First-principles data

NbFeSb (F-43m), carriers: electrons by PBEsol, with the gap widened to HSE06's → electronic dielectric constant with a scissor shift to the HSE06 band gap 19.0, ε_static (Eg widened to the HSE06 value) 37.4
rhombohedral Sr4SnO6 (R-3c, rhombohedral) by PBEsol, with the gap widened to HSE06's → electronic dielectric constant with a scissor shift to the HSE06 band gap 3.5, ε_static (Eg widened to the HSE06 value) 17.8
tetragonal AgCdZnAlTe4 (I-4, tetragonal), carriers: electrons by PBEsol, with the gap widened to HSE06's → electronic dielectric constant with a scissor shift to the HSE06 band gap 7.3, ε_static (Eg widened to the HSE06 value) 10.0
hexagonal ordered Ga0.5Al0.5P (P6_3mc, hexagonal), carriers: holes by PBEsol, with the gap widened to HSE06's → electronic dielectric constant with a scissor shift to the HSE06 band gap 8.6, ε_static (Eg widened to the HSE06 value) 10.8
trigonal Hf2CO2 (P-3m1, trigonal), carriers: both by PBEsol, with the gap widened to HSE06's → electronic dielectric constant with a scissor shift to the HSE06 band gap 8.7, ε_static (Eg widened to the HSE06 value) 44.1
InGaO3 II by PBEsol, with the gap widened to HSE06's → electronic dielectric constant with a scissor shift to the HSE06 band gap 4.0, ε_static (Eg widened to the HSE06 value) 12.4
AgScSe2 (P-3m1), carriers: holes by PBEsol, with the gap widened to HSE06's → electronic dielectric constant with a scissor shift to the HSE06 band gap 10.3, ε_static (Eg widened to the HSE06 value) 29.9
trigonal ordered MoSe0.5S1.5 (P3m1, trigonal) by PBEsol, with the gap widened to HSE06's → electronic dielectric constant with a scissor shift to the HSE06 band gap 11.9, ε_static (Eg widened to the HSE06 value) 12.2
InAl3O6 (R3), carriers: electrons by PBEsol, with the gap widened to HSE06's → electronic dielectric constant with a scissor shift to the HSE06 band gap 3.3, ε_static (Eg widened to the HSE06 value) 11.1
rhombohedral Ge3Ir2S3 (R-3, rhombohedral), carriers: holes by PBEsol, with the gap widened to HSE06's → electronic dielectric constant with a scissor shift to the HSE06 band gap 14.4, ε_static (Eg widened to the HSE06 value) 20.6
tetragonal MgBeSn2P4 (I-4, tetragonal) by PBEsol, with the gap widened to HSE06's → electronic dielectric constant with a scissor shift to the HSE06 band gap 9.0, ε_static (Eg widened to the HSE06 value) 11.4
cubic Th3P4 (I-43d, cubic), carriers: electrons by PBEsol, with the gap widened to HSE06's → electronic dielectric constant with a scissor shift to the HSE06 band gap 20.6, ε_static (Eg widened to the HSE06 value) 36.3